Computed values

compound  space group  theory  result
Ti4Sn2N  #139  DFT-r2SCAN  spectral position of the reflectivity minimum 580 nm; R_min at the reflectivity dip 44 %
Rb2HgNp3O12  #12  DFT-r2SCAN  electron effective mass me* along the b direction 22 m0
LaScIn6  P4/mmm  DFT-r2SCAN  ΔEf -0.49 eV atom⁻¹
Ca2Pd4Ga3Si  #115  DFT-r2SCAN  product of resistivity and electron mean free path along the least favourable axis 24.2 ×10⁻¹⁶ Ω m²
CuAu7  #225  DFT-r2SCAN  mean Bader atomic volume of copper 12.1 Å³; mean Bader atomic volume of gold 17.6 Å³
C4H6CdO6  P-1  r²SCAN+rVV10  electron effective mass along a 2.0 m0; electron mass 15° off the ab-plane normal 33 m0
SrMg3(P2O7)2  #14  r²SCAN shifted to the HSE06 gap  photon energy at which the direct absorption coefficient reaches 1 μm⁻¹ 8.18 eV; calculated absorption onset relative to the band gap 0.88 eV; photon energy at which the direct absorption coefficient reaches 10 μm⁻¹ 9.16 eV; direct optical absorption coefficient α at λ = 589 nm 0.00 per μm; ideal solar cell efficiency η (thickness L = 0.5 μm, direct absorption) 0.0 %
LiSr3TaO6  #167  DFT-r2SCAN  electron effective mass 1.10 m0